First-principles data

* ThSiO4 (I41/amd): HSE06 hybrid DFT magnetic moment 0.00 μB per atom
* RbCu2Se2 (I4/mmm): r2SCAN+rVV10 magnetic moment 0.00 μB per atom